Calculated properties

[r2SCAN] SrIn6Sn2 (P-3m1): average Bader charge of Sr = 1.36 e, average Bader charge of In = -0.05 e, average Bader charge of Sn = -0.53 e
[r2SCAN+rVV10] Cs3Sn4Cl12 (No. 229): average Bader charge of Cs = 0.89 e, average Bader charge of Sn = 1.44 e, average Bader charge of Cl = -0.70 e
[r2SCAN+U] BaMnFeF7 (No. 14): average Bader charge of Ba = 1.77 e, average Bader charge of Mn = 1.68 e, average Bader charge of Fe = 2.11 e, average Bader charge of F = -0.79 e
[r2SCAN+rVV10] CsNaLaCl5 (No. 15): average Bader charge of Cs = 0.89 e, average Bader charge of Na = 0.89 e, average Bader charge of La = 2.13 e, average Bader charge of Cl = -0.78 e
[r2SCAN+U] Co3TeO6 (No. 15): average Bader charge of Co = 1.41 e, average Bader charge of Te = 3.40 e, average Bader charge of O = -1.27 e
[r2SCAN] NdCo2B2 (No. 14): average Bader charge of Nd = 1.59 e, average Bader charge of Co = -0.24 e, average Bader charge of B = -0.55 e
[r2SCAN] In3PaF8 (No. 221): average Bader charge of In = 0.98 e, average Bader charge of Pa = 3.25 e, average Bader charge of F = -0.77 e
[r2SCAN] KFeS2 (No. 15): average Bader charge of K = 0.85 e, average Bader charge of Fe = 1.09 e, average Bader charge of S = -0.97 e
[r2SCAN] La3Y13 (No. 38): average Bader charge of La = -0.20 e
[r2SCAN+rVV10] SrIn2As2 (P21/m): average Bader charge of Sr = 1.46 e, average Bader charge of In = 0.53 e, average Bader charge of As = -1.26 e
[r2SCAN] ZnInAlF6 (No. 74): average Bader charge of Zn = 1.54 e, average Bader charge of In = 0.95 e, average Bader charge of Al = 2.64 e, average Bader charge of F = -0.85 e
[r2SCAN] Mg6NiPd5 (No. 65): average Bader charge of Mg = 1.58 e, average Bader charge of Ni = -1.25 e, average Bader charge of Pd = -1.64 e